Crystal & Space group & Functional & Result \\
\hline
Be2 P2 Zn1 & No. 164 & phonons alone in PBEsol, at 300 K & electron MFP at 300 K 11.3 nm \\
Cs1 F4 In1 & No. 127 & HSE & calculated bandgap energy 6.51 eV \\
Ga1 N2 Sc1 & No. 26 & r2SCAN+rVV10 & formation energy per atom -1.27 eV atom⁻¹ \\
BiTeCl & P63mc & r2SCAN+rVV10 & highest Γ-point phonon frequency without LO–TO splitting 196 cm^-1; wavenumber of the most intense Raman band in the 150–450 cm⁻¹ region 153 cm^-1; scattering efficiency S of the strongest band at Raman shifts from 150 to 450 cm⁻¹ 3554.8 10⁻⁹ per cm and steradian; total Raman efficiency S$_{tot}$ in the 150–450 cm⁻¹ window without LO lines 4269.1 10⁻⁹ per cm and steradian; contribution of the strongest Raman mode between 150 and 450 cm⁻¹ to the total peak area above 50 cm⁻¹ (without longitudinal optical modes) 30 % \\
As2 Na1 Rb1 & No. 20 & r2SCAN+rVV10 & cell volume per atom 30.3 Å³/atom \\
F6 Pb2 Sn1 & No. 39 & r²SCAN & cell volume per atom 17.1 Å³/atom \\
As1 O2 S4 Sb3 & No. 2 & r2SCAN+D4 & net magnetic moment μ 0.00 Bohr magnetons per atom \\
Pd1 Sr2 Tl1 & No. 38 & r²SCAN & ρ$_{calc}$ 6.31 g cm⁻³; cohesive energy (E$_{coh}$) 2.95 eV atom⁻¹; electronic density of states at the Fermi level N(E$_{F}$) 0.603 per eV per atom \\
Au1 K1 Na1 & No. 62 & r2SCAN, for the best-conducting or the mean polarisation & lowest plasmon energy for the most conductive or the average polarisation 2.89 eV \\
BaCu2 & I41/amd & r²SCAN & formation energy per atom 0.01 eV atom⁻¹ \\
ScCuSn & P63mc & GGA-PBEsol & square-wire resistivity ρ (w = 8 nm, T = 300 K) 50.5 micro-ohm cm \\
F6 Pb2 Ra1 & No. 71 & HSE06, of the electrons alone, at long wavelengths & linear birefringence 0.002; index of refraction (n) 1.649 \\